{"compound": "KRbWCl6", "space_group": "F-43m", "method": "r²SCAN", "remark": "doubtful: the cell and its end members may not have kept one structure", "energy of mixing from Rb2WCl6 and K2WCl6 in the Fm-3m structure [meV/atom]": 1.039}